First-principles data

hydroxylated monoclinic ZrO2 (-111) facet with 4.5 μ-OH groups per nm², surface Zr atom (bonded to 6 O, and to C of the adsorbate; 1.2 Å below the adsorbate-free surface's top heavy atom) beside intact adsorbed 1,3-dimethylimidazol-2-ylidene, θ = 0.75 nm⁻² by r2SCAN+rVV10 (remark: a bond of the surface opens) → minimum bond distance r_min(Zr–O) 2.08 Å, max. Zr-O bond distance 2.25 Å, d(Zr–C_ads) 2.49 Å